DFT results

Formula	Space group	Case	Functional	Mean O 1s binding energy with a core hole [eV]	Range of the O 1s binding energies over the sites [eV]
TlReO4	I41/a	element: O	r2SCAN, with a core hole	528.97	0.00
K₃CuW₂O₈	P1̄	element: O	r2SCAN, with a core hole	530.46	0.79